Calculated properties

## short-circuited Pt(001)/BaTiO3(001)/Pt(001) capacitor with a tetragonal P4mm film, 17 cation planes thick, ending in TiO2, fcc Pt strained to fit the film, abrupt single-domain model, with Al in place of all the outermost cations at its top interface, polarized toward the top interface, reached by spontaneous reversal from the opposite polarity, planes counted from the interface that the polarization points away from
r2SCAN+rVV10 results
remark: not checked against measurements
polar cation–anion offset (out of plane, cation plane no. 13): 0.11 angstrom
polar cation–anion offset (out of plane, cation plane no. 14): 0.09 angstrom
polar cation–anion offset (out of plane, cation plane no. 15): 0.11 angstrom
polar cation–anion offset (out of plane, cation plane no. 16): 0.10 angstrom
polar cation–anion offset (out of plane, cation plane no. 17): -0.06 angstrom

## short-circuited Pt(001)/PbZr0.5Ti0.5O3(001)/Pt(001) capacitor with a tetragonal P4mm film, 16 cation planes thick, ending in (Zr,Ti)O2 below and PbO above, ordered alloy, fcc Pt strained to fit the film, abrupt single-domain model, polarized away from the top interface, planes counted from the interface that the polarization points away from
r2SCAN+rVV10 results
remark: not checked against measurements
polar cation–anion offset (out of plane, cation plane no. 13): 0.42 angstrom
polar cation–anion offset (out of plane, cation plane no. 14): 0.33 angstrom
polar cation–anion offset (out of plane, cation plane no. 15): 0.36 angstrom
polar cation–anion offset (out of plane, cation plane no. 16): 0.42 angstrom